Computed values

## hcp Cu, -2.4% biaxial strain in the (11-20) plane
PBEsol results
remark: doubtful
strain energy per atom: 11.09 meV/atom